{"formula": "ZrNbCN", "sg": "Pmma", "xc": "r²SCAN", "electron-phonon coupling constant λ": 0.313, "electrons' mean free path at 300 K [nm]": 10.31}
{"formula": "Mo2SiP", "sg": "Pmn2_1, orthorhombic", "xc": "r²SCAN", "electron-phonon coupling constant λ": 0.473, "electrons' mean free path at 300 K [nm]": 3.611}